Calculated properties

At the RPBE//rev-vdW-DF2 level, F-precovered Ir(211) (12.8 F per nm²) with adsorbed CH3OH (1.09 nm² cell) (remark: the same calculation in rev-vdW-DF2 missed its lab check on clean surfaces) shows an adsorption energy (negative if bound) of -1.02 eV and a change in adsorption energy from the clean surface (positive if weaker) of -0.75 eV.
At the RPBE//rev-vdW-DF2 level, NO adsorbed on Ru(0001) precovered with 2.9 PF3 per nm² (1.02 nm² cell) (remark: the same calculation in rev-vdW-DF2 missed its lab check on clean surfaces) shows an adsorption energy (negative if bound) of -2.06 eV and a change in adsorption energy from the clean surface (positive if weaker) of 0.12 eV.
According to RPBE//rev-vdW-DF2, Ru/Si-terminated CsCl-type RuSi(110) precovered with 14.4 Si per nm², with RuF5 adsorbed (0.97 nm² cell) (remark: the same calculation in rev-vdW-DF2 missed its lab check on clean surfaces; an adsorbed state may be short-lived; it may split as it lands) has an adsorption energy (negative if bound) of -3.97 eV.
At the RPBE-D3//r2SCAN+rVV10 level, Hf(NMe2)4 on bare GaP(110) (coverage 0.80 per nm², intact) (remark: the same calculation in r2SCAN+rVV10 missed its lab check) shows an adsorption energy (negative if bound) of -1.88 eV.
According to RPBE-D3//r2SCAN+rVV10, C2H4 adsorption on Si0.5Ge0.5(100), each dimer OH-terminated at Si and H-terminated at Ge, in an alternating (zigzag) arrangement along the row (coverage 0.82 per nm², intact) (remark: not checked against measurements; one random arrangement of the alloy; at best metastable, as a reacted form is lower in r2SCAN+rVV10) has an adsorption energy (negative if bound) of -0.33 eV.
According to r2SCAN+rVV10, Cl2 adsorption on GaN(0001) covered by OH on 0.75 and H2O on 0.25 of the top Ga atoms (coverage 0.95 per nm², intact) (remark: not checked against measurements; the slab has an unscreened polarization field; the surface is metastable, as it has a lower form) has an adsorption energy (negative if bound) of -0.43 eV.
According to optB88-vdW//rev-vdW-DF2, Al(CH3CH(CH2)CH3)3 adsorbed on Al/Sc-terminated Al3Sc(111) precovered with 2.0 Me-amd per nm² (2.03 nm² cell, Me-amd: N,N'-dimethylacetamidinate) (remark: the same calculation in rev-vdW-DF2 missed its lab check on clean surfaces) has an adsorption energy (negative if bound) of -1.04 eV and a change in adsorption energy from the clean surface (positive if weaker) of 0.64 eV.
According to RPBE//rev-vdW-DF2, CH2CHNH2 on the Al-terminated (100) surface of NiAl (remark: the same calculation in rev-vdW-DF2 missed its lab check) has an adsorption energy (negative if bound) of -1.74 eV and a formation energy (against CH4(g), NH3(g) and H2(g)) of 1.28 eV.
At the RPBE//rev-vdW-DF2 level, Si3H8 adsorbed on Si-terminated CoSi2(111) precovered with 1.3 iPr-amd per nm² (1.49 nm² cell, iPr-amd: N,N'-diisopropylacetamidinate) (remark: the same calculation in rev-vdW-DF2 missed its lab check on clean surfaces) shows an adsorption energy (negative if bound) of 0.22 eV.
At the optB88-vdW//rev-vdW-DF2 level, SiCl4 adsorbed on Si-terminated NbSi2(10-12) precovered with 9.1 Cl per nm² (1.53 nm² cell) (remark: the same calculation in rev-vdW-DF2 missed its lab check on clean surfaces; the surface itself rearranges; the layer rearranges into a lower form than its reference; the layer has a lower arrangement that the search missed; the search may have missed a lower arrangement of the layer; may include a further rebuilding of the surface) shows an adsorption energy (negative if bound) of -0.52 eV and a change in adsorption energy from the clean surface (positive if weaker) of 0.00 eV.
At the r2SCAN+rVV10//rev-vdW-DF2 level, AlCl3 adsorbed on aluminum-terminated Al3Ti(110) after deposition of 17.1 at./nm² of aluminum (1.4 nm² cell) (remark: the same calculation in rev-vdW-DF2 missed its lab check on clean surfaces; the surface itself rearranges) shows an adsorption energy (negative if bound) of -1.17 eV and a change in adsorption energy from the clean surface (positive if weaker) of 0.97 eV.
According to RPBE//rev-vdW-DF2, atomic F adsorbed on Si-terminated TaSi2(10-12) precovered with 2.6 SiCl per nm² (1.53 nm² cell) (remark: the same calculation in rev-vdW-DF2 missed its lab check on clean surfaces) has an adsorption energy (negative if bound) of -4.75 eV and a change in adsorption energy from the clean surface (positive if weaker) of -0.04 eV.
At the r2SCAN+rVV10 level, SiMe3(NHSiMe3) adsorbed on chlorinated monoclinic HfO2(-111), with 2.3 terminal Cl and 6.9 bridging Cl per nm² (coverage 0.76 per nm², intact) (remark: not checked against measurements) shows an adsorption energy (negative if bound) of -0.57 eV.
At the r2SCAN+rVV10 level, OH on the pristine TiO2-terminated (001) surface of tetragonal SrTiO3 (coverage 0.83 per nm², intact) (remark: not checked against measurements; a self-trapped state could be lower; the gap nearly closes, so it's sensitive to the cell and method; the real surface's reconstruction is left out) shows an adsorption energy (negative if bound) of -2.05 eV.
At the rev-vdW-DF2 level, Al(N(CH3)2)3 adsorbed on Al-terminated θ-CuAl2(001) precovered with 2.2 hfac per nm² (1.83 nm² cell, hfac: hexafluoroacetylacetonate) (remark: this method missed its lab check on clean surfaces; the surface itself rearranges; the layer rearranges into a higher form than its reference, and a lower one may exist; the layer has a lower arrangement that the search missed; the search may have missed a lower arrangement of the layer) shows an adsorption energy (negative if bound) of -1.33 eV.
According to HSE06-D3//r2SCAN+rVV10, HNMe2 adsorbed on InP(100)-(2×2), ending in P dimers with one H each (coverage 0.72 per nm², intact) (remark: not checked against measurements) has an adsorption energy (negative if bound) of -0.67 eV.